First-principles data

compound; space group; system; method; electronic density of states near the Fermi level (within about 0.4 eV) [states/eV per atom]; spin polarization around the Fermi energy [%]; net spin magnetization integrated over the cell [μB]; maximum local spin moment [μB]
Fe1 Li1 O3 Sr1; P2/m; F replacing O (F_{O}) (site 4 of 4), 16.7% F doping; WC; 0.339; -92.46; 5; 2.222